Computed values

bond-order (force field) gives wurtzite ZnTe (P63mc) (-1% uniaxial strain along [0001]) an E_strained − E_unstrained of 0.655 meV per atom and a σ (uniaxial, tension positive) of -0.754 GPa. DFT (LDA) predicts that InGa2PAs2 (P3m1, trigonal) has a G_VRH of 39.07 GPa, a VRH-averaged elastic modulus E of 99.07 GPa, a C11 of 127.4 GPa, a C12 of 43.88 GPa, a C13 of 37.78 GPa and a C33 of 146.6 GPa. DFT (PBE) gives Zr3Co2Ge3 (Cmcm, orthorhombic) a maximum spin magnetic moment on a single atom of 0.290 Bohr magnetons. DFT (PBEsol) predicts that WTiO4 (Cmmm, orthorhombic) has an E_f of -2.5 eV/atom.